Computed values

compound & symmetry & case & theory & result \\
\hline
Ga2Zn2Pt2Ag & R-3m, No. 166 & - & DFT-PBEsol & volume 16 Å^3/atom \\
SnPb2S3 & Immm, No. 71 & - & DFT-PBEsol & volume 25 Å^3/atom \\
beta-trisilicon tetranitride & P6_3/m, No. 176 & +2% strain along [0001], no Poisson relaxation & PET-OMat-S (machine-learned potential) & E(ε) − E(0) 6.495 meV per atom; uniaxial stress (+ tensile, − compressive) 9.590 GPa \\
ZnAu4Hf & P-1, No. 2 & - & HSE03 & computed E_gap 0.0 eV \\